DFT results

According to ωB97M-V/SMD//B3LYP-D4, the second transition state in the aqueous cleavage of the In-N bond of In(OH)F(H2O)-NHIn(OH)2(H2O) (a cluster model of InN) by HCl (3 further explicit waters, etchant at 1 mol/L, its parts already together, a path on which the metal first binds the new group; at this point: In-N breaks and H transfer) has a In-N Wiberg bond order (bond to the leaving group) of 0.11, an intrinsic atomic orbital charge on the central In of 1.48 e and an intrinsic atomic orbital charge on the leaving N of -1.02 e.